{"formula": "Cd3ZnTe4", "sg": "I-42m", "xc": "HSE06", "calculated band gap [eV]": 1.71}
{"formula": "LiLa2O6P", "sg": "#5", "xc": "HSE06", "calculated band gap [eV]": 6.34}